- Hf3Mo2WN6 (P-62m): PBEsol density of states within about 0.4 eV of the Fermi energy 0.485 states/eV per atom, ΔE_mix vs. P-6m2 HfWN2 and P-6m2 HfMoN2 -1.866 meV/atom